| compound | symmetry | theory | n-type doping limit below the conduction-band bottom [eV] |
|---|---|---|---|
| triclinic Na4Ge2Te5 | P-1, no. 2 | the study of doping limits (r2SCAN, against HSE06's band edges) | 0.034 |